{"formula": "Ta3Mo2Ir intermetallic", "sg": "Cmmm, no. 65", "xc": "r2SCAN", "colour CIELAB (L*)": 84, "colour CIELAB (a*)": -3, "colour CIELAB (b*)": 4, "colour CIELAB (C*)": 5}
{"formula": "SrLaRh intermetallic", "sg": "P3m1, no. 156", "xc": "r²SCAN+rVV10", "colour CIELAB (L*)": 73, "colour CIELAB (a*)": 0.00, "colour CIELAB (b*)": 1, "colour CIELAB (C*)": 1}